DFT results

tetragonal ZnAuZr2 (space group I4/mmm), point defect Zr_i[0], pure-element reservoirs, 32-atom supercell
functional: MACE-MPA-0 (machine-learned potential)
formation energy E_f: 2.59 eV

trigonal Bi2La3Te (space group P-3m1), point defect Te_i[0], pure-element reservoirs, 24-atom supercell
functional: r2SCAN
formation energy E_f: 1.74 eV

tetragonal ordered Ta0.2Nb0.8W (space group P4/mmm), point defect V_W[0] (site 2 of 3), pure-element reservoirs, 40-atom supercell
functional: r2SCAN
formation energy E_f: 3.16 eV

tetragonal CoFe6Mn (space group I4/mmm), point defect V_Co[0], pure-element reservoirs, 32-atom supercell
functional: r2SCAN
formation energy E_f: 2.87 eV

monoclinic ordered Sn0.375Ge0.625 (space group Cm), point defect V_Ge[0] (site 2 of 5), 32-atom supercell, Ge-rich conditions
functional: r2SCAN
formation energy E_f: 1.59 eV

monoclinic CdPbI4 (space group C2/m), 2D sheet, 2L
functional: LDA
ionization energy: 6.32 eV

rhombohedral ZrTl2Br6 (space group R-3)
functional: mTASK
calculated min. direct gap: 3.818 eV

tetragonal Pd9ZrCa2 (space group P4/mmm), point defect Zr_Ca[0], pure-element reservoirs, 24-atom supercell
functional: OFR2
remark: doubtful: it includes the strain energy of another functional's geometry
formation energy E_f: -1.52 eV

tetragonal Zn2RuY (space group I4/mmm), (100)-oriented surface, thickness t = 6.0 Å
functional: HSE06
average DOS within approximately ±0.2 eV of the Fermi level: 0.652 states/eV per atom

orthorhombic InPt3Rh (space group Cmcm)
functional: MACE-MPA-0 (machine-learned potential)
volume per atom: 16.1 Å³ per atom

orthorhombic GaTi4N2 (space group Cmcm)
functional: SevenNet-l3i5 (machine-learned potential)
bulk modulus K: 165 GPa

GaIrBa2N (space group P4/mmm), Bi substituting for Ir, on 1 of 6 sublattice sites
functional: r2SCAN+D3(BJ)
average DOS within approximately ±0.4 eV of the Fermi level: 0.609 states/eV per atom